Calculated properties

Compound, Symmetry, Case, Theory, Remark, Result
La₂MgGeO₆, R-3, "(11-20) slab, O termination above O and O, from the bulk band edges", DFT-r2SCAN, -, CBM depth below vacuum 1.77 eV
smithsonite (ZnCO₃), R-3c, Znᵢ, r²SCAN with HSE06 band edges, further charges may be stable, (+2/+1) charge transition level above the VBM 3.21 eV; (+2/+1) charge transition level below the CBM 2.61 eV; (+1/0) charge transition level above the VBM 3.76 eV; (+1/0) charge transition level below the CBM 2.06 eV
Y₅Ge₁.₅Sn₁.₅, P6₃/mcm, random solid solution, DFT-r2SCAN, -, "E_mix 16.0 meV per atom; interaction parameter of mixing Ω_mix 0.171 eV per shared site; total spin moment per atom 0.05 μB/atom; density ρ 5.64 g cm⁻³; deviation from Vegard's law, (V − V_Vegard)/V_Vegard 0.2 %"
HfO₂, Pca2₁, Ti_Hf-Hᵢ complex, DFT-HSE06, -, binding energy Eb (positive if bound) for Ti_Hf⁺¹ + Hᵢ⁺¹ ⇌ (Ti_Hf–Hᵢ)⁺² 0.19 eV; binding energy Eb (positive if bound) for Ti_Hf⁰ + Hᵢ⁺¹ ⇌ (Ti_Hf–Hᵢ)⁺¹ 0.20 eV; binding energy Eb (positive if bound) for Ti_Hf⁻¹ + Hᵢ⁺¹ ⇌ (Ti_Hf–Hᵢ)⁰ 0.54 eV; binding energy Eb (positive if bound) for Ti_Hf⁻¹ + Hᵢ⁻¹ ⇌ (Ti_Hf–Hᵢ)⁻² 0.00 eV; binding energy Eb (positive if bound) for Ti_Hf⁻² + Hᵢ⁻¹ ⇌ (Ti_Hf–Hᵢ)⁻³ -0.02 eV
Hg₂Cd₃SeS₄, I-4m2, "(1110) slab, Hg₂Cd₃SeS₄ termination above Hg₂Cd₃SeS₄, from the bulk band edges", r²SCAN+rVV10, -, CBM depth below vacuum 5.35 eV
Lu0.5Y0.5NiO3, P21/c, random alloy, r²SCAN+U, -, E_f -2.49 eV/atom
fresnoite (Ba₂TiSi₂O₈), -, V_Ba, r²SCAN with HSE06 band edges, further charges may be stable, "ZPL (e⁻ capture at q = -1) 3.87 eV; lattice reorganization energy λ (e⁻ capture, initial q = -1) 1.40 eV; average vibrational quantum for electron capture by a centre of charge -1 76 meV; lower bound on the Huang–Rhys factor S for electron capture in charge state -1 18.3; classical barrier for nonradiative electron capture in the -1 charge state 1.09 eV; Eem (radiative e⁻ capture, initial charge -1) 2.47 eV"
CuCd₂(PO₄)₂, P-1, "(100) slab, a half layer of Cu termination above O", DFT-r2SCAN, -, onset of empty surface states below the bulk CB edge 0.58 eV; isotropic part of the surface stress tensor (positive for tension) 0.7 N/m